Simulation summary

Within PBEsol, AlInO3 [R3c] is found to have an enthalpy of formation of -2.36 eV/atom.

WPtAg [P4/nmm] (+1.2% biaxial strain in the (001) plane) was studied in PBEsol, where its atomic volume equals 15.9 A^3/atom.